OSn₂V₆ [P3̄m1] by MACE-MPA-0 (machine-learned potential) (remark: doubtful: it relaxed to a cell whose proportions differ from the given one's by over 8%) -> bulk elastic modulus 113 GPa
Cu3Pd [R-3m] by PET-OMat-S (machine-learned potential) -> lowest zone-center optical phonon frequency (negative if imaginary) -45.03 cm⁻¹
Co₃Fe₃Si₃Ta₂Ti [Imm2] by TM (remark: doubtful: it includes the strain energy of another functional's geometry) -> enthalpy of formation -0.59 eV/atom
Hf3ZrN4 [P4/mmm] by optB88-vdW -> average volume per atom 11.8 A^3/atom
Nb₂TaW₃ [Cmm2] by PBEsol -> room-temperature resistivity 10.0 uOhm cm
YAuZn2Ga [I-4m2] by PBEsol (remark: without LO-TO splitting) -> highest phonon wavenumber at q = 0 (without LO–TO splitting) 264 cm⁻¹
Rb2KTlCl4 [P2/m] by LDA (remark: doubtful) -> harmonic mean of the directional hole effective masses 1.397 m0
ordered CuIn₀.₅Ga₀.₅Te₂ [I4̄] by r2SCAN (remark: doubtful) -> relative permittivity ε_r (electronic contribution, averaged over directions) 8.678, polarization-averaged long-wavelength refractive index 2.946